Compound, Space group, Case, Functional, Result
orthorhombic Ni2Cu3, "Immm, orthorhombic", (100) in-plane biaxial strain of +2%, PBEsol, lattice constant a 2.444 Å; lattice constant b 3.599 Å; lattice constant c 12.68 Å; density 9.170 g/cm³; mean distance to the nearest neighbour 2.444 Å; shortest distance from Ni to its first shell of neighbours 2.444 Å
orthorhombic InAlPSb, "P2221, orthorhombic", -, r2SCAN, lattice constant a 6.023 Å; lattice constant b 6.029 Å; lattice constant c 6.004 Å; density 4.487 g/cm³; mean distance to the nearest neighbour 2.529 Å
tetragonal NpRh2Ge2, "I4/mmm, tetragonal", uniaxial strain ∥ [001]: +3%, PBEsol, lattice constant a 4.014 Å; lattice constant c 10.74 Å; density 11.29 g/cm³; mean distance to the nearest neighbour 2.577 Å; shortest distance from Rh to its first shell of neighbours 2.441 Å; longest distance from Rh to its first shell of neighbours 2.441 Å
Cu4AlGa2BS8, C2, -0.5% biaxial strain in the (001) plane, HSE06, lattice constant a 7.407 Å; lattice constant b 10.08 Å; lattice constant c 7.491 Å; density 4.085 g/cm³; mean distance to the nearest neighbour 2.165 Å; shortest distance from B to its first shell of neighbours 1.959 Å